DFT results

According to GGA-PBEsol, the (110) Cu4OS surface (P-43m) (6.4 Å thick layer) has a VBM depth below vacuum of 5.27 eV.
In experiments on HgTe (F-43m), the ionisation energy is 5.5 eV (photoelectric threshold). According to GGA-PBE, a (110)-oriented surface of coloradoite (mercury telluride) (11.5 Å thick layer) has a VBM depth below vacuum of 4.72 eV.
According to rev-vdW-DF2, a sheet of WMoO6 (Pm) (1 layer) (remark: doubtful) has a VBM depth below vacuum of 9.00 eV.
According to RPBE+D3, an ultrathin sheet of Ga2SeS (P3m1) (2-layer-thick film) has a VBM depth below vacuum of 5.51 eV.
At the GGA-PBE level, the (001) TaSTe surface (F-43m) (10.6 Å thick layer) shows a VBM depth below vacuum of 4.70 eV.
According to PW91, the (11-20) InGaPSb surface (R3m) (8.4 Å thick layer) has a VBM depth below vacuum of 4.71 eV.
According to HSE06@PBE, an ultrathin sheet of indium monoselenide (R3m) (1L) has a VBM depth below vacuum of 6.45 eV.
At the WC level, the (0001) surface of hexagonal Na3Bi (P63/mmc) (9.6 Å film) shows a VBM depth below vacuum of 2.82 eV.